DFT results

trigonal IrPd7Pt4 [P-3m1, #164] / r2SCAN / net magnetic moment 0.16 μB/atom
orthorhombic CsPuTaO6 [Imma, #74] / r2SCAN+U / net magnetic moment 0.00 μB/atom
orthorhombic TlSr2CoO5 [Cmc21, #36] / r2SCAN+U / net magnetic moment 0.00 μB/atom
CrPaOsO6 [P-31c] / r2SCAN+U / net magnetic moment 0.11 μB/atom
tetragonal VNi3Pt12 [P4/mmm, #123] / r2SCAN / net magnetic moment 0.00 μB/atom
monoclinic CoAl2F9 [C2/m, #12] / r2SCAN+U / net magnetic moment 0.00 μB/atom
MgVPt2 [P4/mmm] / r2SCAN / net magnetic moment 0.00 μB/atom
Ti3Co [Cmcm] / r2SCAN / net magnetic moment 0.00 μB/atom
orthorhombic LiScPaS4 [Imma, #74] / r2SCAN / net magnetic moment 0.14 μB/atom
tondiite Cu3Mg(OH)6Cl2 / r2SCAN / net magnetic moment 0.00 μB/atom
Ni6OF11 [Amm2] / r2SCAN+U / net magnetic moment 0.28 μB/atom
triclinic Li6FeV3(PO4)6 [P1, #1] / r2SCAN+U / net magnetic moment 0.03 μB/atom